[DFT-PBEsol] Sc3C2Sb (space group P63/mmc, no. 194), neutral antisite Sb on the Sc sublattice (3-fold site), periodic cell with 36 atoms: DOS within ~0.4 eV of EF = 0.420 states/eV per atom